Compound	Symmetry	System	Functional	Remark	Result
V2AlC	P63/mmc, no. 194	MAX-phase structure under uniaxial tensile stress along [10-10], lateral and shear stresses relaxed to zero	RPBE	-	true axial stress σ_t under 30% tensile strain 27.6 GPa; true axial stress σ_t under 32.5% tensile strain 27.2 GPa
Cu	Fm-3m, no. 225	ordered alloy with Cr substituting for 1 of 16 Cu atoms, neutral Cu15Cr cell of space group Im-3m, uniaxial tension along [110], other stress components relaxed	r2SCAN	-	true axial stress σ_t under 8.8% tensile strain 4.85 GPa; true axial stress σ_t under 10% tensile strain 4.23 GPa
CuI	F-43m, no. 216	under [111] uniaxial tensile stress	r2SCAN	-	true axial stress σ_t under 13.8% tensile strain 6.95 GPa; true axial stress σ_t under 14.4% tensile strain 6.93 GPa; true axial stress σ_t under 15% tensile strain 2.02 GPa
TiSi2	Cmcm, no. 63	C49 structure, axes a < c < b, uniaxial tension along [001], other stresses relaxed	PBEsol	-	true axial stress σ_t under 1% tensile strain 2.67 GPa; true axial stress σ_t under 2.5% tensile strain 6.57 GPa; true axial stress σ_t under 5% tensile strain 12.6 GPa; true axial stress σ_t under 7.5% tensile strain 17.2 GPa; true axial stress σ_t under 10% tensile strain 20.5 GPa; true axial stress σ_t under 12.5% tensile strain 23.1 GPa
Ru	P63/mmc	ordered alloy with V on 1 of 16 Ru sites, neutral Ru15V cell of symmetry P-6m2, in tension along [0001], other stresses relaxed	PBEsol	-	true axial stress σ_t under 1% tensile strain 5.76 GPa; true axial stress σ_t under 2.5% tensile strain 13.8 GPa; true axial stress σ_t under 5% tensile strain 25.6 GPa; true axial stress σ_t under 7.5% tensile strain 35.5 GPa; true axial stress σ_t under 10% tensile strain 43.3 GPa; true axial stress σ_t under 10.6% tensile strain 44.1 GPa
Mo	Im-3m, no. 229	ordered alloy with Cu substituting for 1 of 16 Mo atoms, uncharged Mo15Cu ordered cell, symmetry Pm-3m, pulled along [100] under uniaxial stress	RPBE	-	true axial stress σ_t under 1% tensile strain 2.94 GPa; true axial stress σ_t under 2.5% tensile strain 7.00 GPa; true axial stress σ_t under 5% tensile strain 12.9 GPa; true axial stress σ_t under 7.5% tensile strain 17.6 GPa; true axial stress σ_t under 10% tensile strain 20.7 GPa; true axial stress σ_t under 11.2% tensile strain 21.5 GPa
Ge	Fd-3m, no. 227	ordered alloy with C substituting for 1 of 16 Ge atoms, cell formula Ge15C, SG F-43m, charge 0, tensile axis [111], other σ_ij = 0	RPBE	-	true axial stress σ_t under 1% tensile strain 1.18 GPa; true axial stress σ_t under 2.5% tensile strain 2.80 GPa; true axial stress σ_t under 5% tensile strain 5.29 GPa; true axial stress σ_t under 7.5% tensile strain 7.21 GPa; true axial stress σ_t under 8.8% tensile strain 7.80 GPa; true axial stress σ_t under 10% tensile strain 7.96 GPa
KTaO3	Pm-3m, no. 221	cubic perovskite, [100] uniaxial-stress tensile loading, transverse and shear stresses relaxed	r2SCAN	past the first instability in r2SCAN	true axial stress σ_t under 15% tensile strain 31.8 GPa; true axial stress σ_t under 17.5% tensile strain 33.0 GPa; true axial stress σ_t under 20% tensile strain 33.7 GPa; true axial stress σ_t under 22.5% tensile strain 33.8 GPa; true axial stress σ_t under 25% tensile strain 33.6 GPa; true axial stress σ_t under 27.5% tensile strain 33.1 GPa
W	Im-3m, no. 229	ordered alloy with Mo substituting for 1 of 16 W atoms, uncharged W15Mo ordered cell, symmetry Pm-3m, pulled along [100] under uniaxial stress	RPBE	-	true axial stress σ_t under 15% tensile strain 27.4 GPa; true axial stress σ_t under 17.5% tensile strain 26.5 GPa
AlSb	F-43m	in tension along [111], other stresses relaxed	RPBE	-	true axial stress σ_t under 15% tensile strain 8.76 GPa; true axial stress σ_t under 16.5% tensile strain 8.84 GPa; true axial stress σ_t under 17.5% tensile strain 8.82 GPa; true axial stress σ_t under 18.8% tensile strain 8.62 GPa; true axial stress σ_t under 20% tensile strain 8.29 GPa
ZnS	P63mc, no. 186	hexagonal wurtzite, tensile loading parallel to [0001], cell otherwise free to deform	PBEsol	-	true axial stress σ_t under 1% tensile strain 1.28 GPa; true axial stress σ_t under 2.5% tensile strain 3.18 GPa; true axial stress σ_t under 5% tensile strain 6.20 GPa; true axial stress σ_t under 7.5% tensile strain 8.99 GPa; true axial stress σ_t under 10% tensile strain 11.4 GPa; true axial stress σ_t under 12.5% tensile strain 13.0 GPa
SnS2	P-3m1, no. 164	1T polytype, pulled in tension in the [0001] direction, other stresses relaxed	rev-vdW-DF2	-	true axial stress σ_t under 12.5% tensile strain 1.34 GPa; true axial stress σ_t under 15% tensile strain 1.31 GPa; true axial stress σ_t under 17.5% tensile strain 1.28 GPa